| formula | system | functional | remark | result |
|---|---|---|---|---|
| formation of neutral [Ag(C6H4N3)(H2O)] from [Ag(C6H5N3)(H2O)3]⁺ in aqueous solution with release of H⁺ and 2 H2O | ligand, in any protonation state: benzotriazole | r2SCAN-D4/SMD//B3LYP-D4 with no outer waters and a literature proton hydration energy | the same calculation in ωB97M-V/SMD missed its lab check; the method's mean absolute error on like measurements is 4.0 log units; a structure keeps a stray imaginary mode | −log₁₀ K_a (T = 25 °C) 1.5 |
| the aqueous equilibrium [Nb(C6H6O7)(OH)3] ⇌ [Nb(C6H5O7)(OH)3]⁻ + H⁺ | ligand, in any protonation state: citrate | ωB97M-V/SMD//B3LYP-D4 with no outer waters and a literature proton hydration energy | this method missed its lab check; the method's mean absolute error on like measurements is 4.1 log units | −log₁₀ K_a (T = 25 °C) -2.5; standard Gibbs free energy change for the reaction at 25 °C -14.4 kJ/mol |
| the aqueous equilibrium H2S2O3 ⇌ HS2O3⁻ + H⁺ | ligand, in any protonation state: thiosulfate | PBE0-D3(BJ)/SMD//B3LYP-D4 with no outer waters and a literature proton hydration energy | the same calculation in ωB97M-V/SMD missed its lab check; the method's mean absolute error on like measurements is 3.8 log units | −log₁₀ K_a (T = 25 °C) -9.6 |
| aqueous equilibrium C2H6O7P2²⁻ ⇌ C2H5O7P2³⁻ + H⁺ | ligand, in any protonation state: 1-hydroxyethane-1,1-diphosphonate | r2SCAN-D4/SMD//B3LYP-D4 with 12 explicit outer waters | the method's mean absolute error on like measurements is 2.0 log units | −log₁₀ K_a (T = 25 °C) 5.8 |
| aqueous-phase conversion of [TaF5(OH)]⁻ to [TaOF5]²⁻ with release of H⁺ | - | PBE0-D3(BJ)/SMD//B3LYP-D4 with 12 explicit outer waters | the same calculation in ωB97M-V/SMD missed its lab check; the method's mean absolute error on like measurements is 2.2 log units | −log₁₀ K_a (T = 25 °C) 5.5 |
| ionic dissociation of H3NSO3 in liquid H2O yielding H2NSO3⁻ + H⁺ | ligand, in any protonation state: sulfamate | ωB97M-V/C-PCM//B3LYP-D4 with no outer waters and a literature proton hydration energy | the same calculation in ωB97M-V/SMD missed its lab check | −log₁₀ K_a (T = 25 °C) -0.7 |
| aqueous-phase conversion of [MoF6(OH)]⁻ to [MoOF6]²⁻ with release of H⁺ | - | LC-ωPBE-D3(BJ)/SMD//B3LYP-D4 with no outer waters and a literature proton hydration energy | the same calculation in ωB97M-V/SMD missed its lab check; the method's mean absolute error on like measurements is 4.1 log units | −log₁₀ K_a (T = 25 °C) -11.8 |
| deprotonation of aqueous C7H4NO4⁻ to give C7H3NO4²⁻ and H⁺ | ligand, in any protonation state: dipicolinate | ωB97M-V/SMD//B3LYP-D4 with no outer waters and a literature proton hydration energy | this method missed its lab check; the method's mean absolute error on like measurements is 3.0 log units | −log₁₀ K_a (T = 25 °C) 8.4; standard Gibbs free energy change for the reaction at 25 °C 48.2 kJ/mol |
| acid dissociation [Sb(C2O4)(OH)(H2O)] ⇌ [Sb(C2O4)(OH)2]⁻ + H⁺ in water | ligand, in any protonation state: oxalate | PBE0-D3(BJ)/SMD//B3LYP-D4 with 12 explicit outer waters | the same calculation in ωB97M-V/SMD missed its lab check; the method's mean absolute error on like measurements is 2.2 log units | −log₁₀ K_a (T = 25 °C) 2.2 |
| loss of H⁺ and H2O from [Fe(C4H4O6)(H2O)4]⁺ to give [Fe(C4H3O6)(H2O)3] in water | ligand, in any protonation state: L-tartrate | LC-ωPBE-D3(BJ)/SMD//B3LYP-D4 with no outer waters and a literature proton hydration energy | the same calculation in ωB97M-V/SMD missed its lab check; the method's mean absolute error on like measurements is 4.1 log units | −log₁₀ K_a (T = 25 °C) -0.4 |
| the aqueous equilibrium C6H8NO6⁻ ⇌ C6H7NO6²⁻ + H⁺ | ligand, in any protonation state: nitrilotriacetate | ωB97M-V/SMD//B3LYP-D4 with 12 explicit outer waters | the method's mean absolute error on like measurements is 1.1 log units | −log₁₀ K_a (T = 25 °C) 3.3; standard Gibbs free energy change for the reaction at 25 °C 19.1 kJ/mol |
| acid dissociation [Zr(HPO4)(OH)2(H2O)3] ⇌ [Zr(HPO4)(OH)3(H2O)2]⁻ + H⁺ in water | ligand, in any protonation state: phosphate | r2SCAN-D4/SMD//B3LYP-D4 with 12 explicit outer waters | the same calculation in ωB97M-V/SMD missed its lab check; the method's mean absolute error on like measurements is 2.6 log units | −log₁₀ K_a (T = 25 °C) 3.2 |
| ionization equilibrium [Zn(C6H5O2)(H2O)4]⁺ ⇌ H⁺ + [Zn(C6H4O2)(H2O)4] in aqueous media | ligand, in any protonation state: catecholate | DLPNO-CCSD(T)/CBS//B3LYP-D4 plus ωB97M-V/SMD solvation with no outer waters and a literature proton hydration energy | the same calculation in ωB97M-V/SMD missed its lab check; the method's mean absolute error on like measurements is 4.4 log units | −log₁₀ K_a (T = 25 °C) 7.6 |
| ionic dissociation of C3H4N2 in liquid H2O yielding C3H3N2⁻ + H⁺ | ligand, in any protonation state: imidazole | PBE0-D3(BJ)/SMD//B3LYP-D4 with 12 explicit outer waters | the method's mean absolute error on like measurements is 1.6 log units | −log₁₀ K_a (T = 25 °C) 14.0 |
| dissociation equilibrium [Sb(OH)(H2O)4]²⁺ ⇄ H⁺ + [Sb(OH)2(H2O)2]⁺ + H2O in aqueous medium | - | ωB97M-V/C-PCM//B3LYP-D4 with no outer waters and a literature proton hydration energy | the same calculation in ωB97M-V/SMD missed its lab check | −log₁₀ K_a (T = 25 °C) -14.4 |
| acid dissociation [VOF3(H2O)2] ⇌ [VOF3(OH)(H2O)]⁻ + H⁺ in water | - | PBE0-D3(BJ)/SMD//B3LYP-D4 with 12 explicit outer waters | the same calculation in ωB97M-V/SMD missed its lab check; the method's mean absolute error on like measurements is 2.2 log units | −log₁₀ K_a (T = 25 °C) 1.6 |
| the aqueous equilibrium [GaF3(H2O)3] ⇌ [GaF3(OH)(H2O)2]⁻ + H⁺ | - | ωB97M-V/SMD//B3LYP-D4 with 12 explicit outer waters | this method missed its lab check; the method's mean absolute error on like measurements is 1.6 log units | −log₁₀ K_a (T = 25 °C) 9.0; standard Gibbs free energy change for the reaction at 25 °C 51.3 kJ/mol |
| deprotonation of aqueous C2H7O7P2⁻ to give C2H6O7P2²⁻ and H⁺ | ligand, in any protonation state: 1-hydroxyethane-1,1-diphosphonate | ωB97M-V/C-PCM//B3LYP-D4 with no outer waters and a literature proton hydration energy | the same calculation in ωB97M-V/SMD missed its lab check | −log₁₀ K_a (T = 25 °C) 9.7 |
| dissociation equilibrium [Sn(NH3)(H2O)5]²⁺ ⇄ H⁺ + [Sn(NH3)(OH)(H2O)3]⁺ + H2O in aqueous medium | - | r2SCAN-D4/SMD//B3LYP-D4 with no outer waters and a literature proton hydration energy | the same calculation in ωB97M-V/SMD missed its lab check; the method's mean absolute error on like measurements is 4.0 log units | −log₁₀ K_a (T = 25 °C) 0.9 |
| the aqueous equilibrium [BaCl(H2O)7]⁺ + H2O ⇌ [BaCl(OH)(H2O)7] + H⁺ | - | ωB97M-V/SMD//B3LYP-D4 with 12 explicit outer waters | this method missed its lab check; the method's mean absolute error on like measurements is 1.6 log units; a structure keeps a stray imaginary mode; a species often fell apart among outer waters | −log₁₀ K_a (T = 25 °C) 15.1; standard Gibbs free energy change for the reaction at 25 °C 86.4 kJ/mol |
| reaction [Ga(CH3N5)(OH)(H2O)4]²⁺ ⇌ [Ga(CH3N5)(OH)2(H2O)3]⁺ + H⁺ in aqueous solution | ligand, in any protonation state: 5-aminotetrazolate | ωB97M-V/SMD//B3LYP-D4 with no outer waters and a literature proton hydration energy | this method missed its lab check; the method's mean absolute error on like measurements is 4.1 log units | −log₁₀ K_a (T = 25 °C) 1.0; standard Gibbs free energy change for the reaction at 25 °C 5.5 kJ/mol |
| the aqueous equilibrium [VO2(C3H4O4)(H2O)3]⁺ ⇌ [VO(C3H2O4)(OH)(H2O)2] + H2O + H⁺ | ligand, in any protonation state: malonate | ωB97M-V/C-PCM//B3LYP-D4 with no outer waters and a literature proton hydration energy | the same calculation in ωB97M-V/SMD missed its lab check | −log₁₀ K_a (T = 25 °C) -9.8 |
| the aqueous equilibrium [CuF2(H2O)4] ⇌ [CuF2(OH)(H2O)2]⁻ + H2O + H⁺ | - | r2SCAN-D4/SMD//B3LYP-D4 with 12 explicit outer waters | the same calculation in ωB97M-V/SMD missed its lab check; the method's mean absolute error on like measurements is 2.6 log units; a structure keeps a stray imaginary mode | −log₁₀ K_a (T = 25 °C) 4.8 |
| acid dissociation [Sb(H3SiO4)(OH)2(H2O)] ⇌ [Sb(H2SiO4)(OH)2(H2O)]⁻ + H⁺ in water | ligand, in any protonation state: silicate | ωB97M-V/C-PCM//B3LYP-D4 with no outer waters and a literature proton hydration energy | the same calculation in ωB97M-V/SMD missed its lab check | −log₁₀ K_a (T = 25 °C) 12.1 |